{"compound": "fcc nickel (1 1 1) surface", "system": "16.3 Å film", "method": "PBE", "mean distance to the closest neighbouring atom [angstrom]": 2.476, "film thickness (nucleus to nucleus) [angstrom]": 14.16, "shortest interatomic distance [angstrom]": 2.465}
{"compound": "Sc2In3AlN6", "space_group": "P2/m", "method": "PET-OMat-S+D3(BJ) (machine-learned potential)", "bulk modulus K [GPa]": 184}
{"compound": "ilmenite-type lithium tantalate", "space_group": "R-3", "experiment": "LiTaO3 (trigonal, R3c): bulk modulus 126.36 GPa (298 K, adiabatic, Hill average of single-crystal elastic constants)", "method": "PBEsol", "bulk modulus K [GPa]": 88}
{"compound": "ZrGa2-type TiAl2", "system": "neutral Al vacancy (VAl) (site 1 of 3), 36-atom cell, Al-rich", "method": "MACE-MPA-0 (machine-learned potential)", "energy of formation [eV]": 1.60}
{"compound": "Cd5HgS3Se3", "space_group": "Pm", "method": "PBE", "D_calc [g/cm³]": 5.401, "mean distance to the closest neighbouring atom [angstrom]": 2.602, "unit cell dimension a [angstrom]": 7.442, "unit-cell edge length b [angstrom]": 4.301, "cell length c [angstrom]": 10.52, "angle between the a and c axes of the conventional cell [°]": 90.10}
{"compound": "In2Ga3AlSb6", "space_group": "Cm", "method": "r2SCAN+D4", "remark": "doubtful: it includes the strain energy of another functional's geometry", "formation enthalpy [eV atom⁻¹]": -0.19}
{"compound": "KZnBi (1 0 0) surface", "space_group": "P4/nmm", "system": "4.7 Å film", "method": "PBEsol", "workfunction [eV]": 2.90}
{"compound": "W3MoS8", "space_group": "Cm", "system": "isolated sheet, 1 layer", "method": "PBE+D3(BJ)", "VBM depth below vacuum [eV]": 5.71}
{"compound": "gamma-GaSe", "space_group": "R3m", "system": "sheet, 1 layer", "method": "PET-OMAD-S+D3(BJ) (machine-learned potential)", "energy of cleavage [J/m²]": 0.48}
{"compound": "BiCuSeO", "space_group": "P4/nmm", "system": "neutral Cu vacancy (VCu), 32-atom cell, from the pure elements", "method": "PET-OMat-S+D3(BJ) (machine-learned potential)", "energy of formation [eV]": 0.17}
{"compound": "BeZnS2", "space_group": "P3m1", "system": "As replacing S (AsS) (next to 3 Be and 1 Zn), under -3% of biaxial strain in the (0001) plane, 1 in 18", "method": "PBE", "ΔE_sub [eV]": 2.87}
{"compound": "ZrSnN2Cl2", "space_group": "C2/m", "system": "isolated sheet, 1 layer", "method": "PBE+D3(BJ)", "E_vac − E_CBM [eV]": 5.66}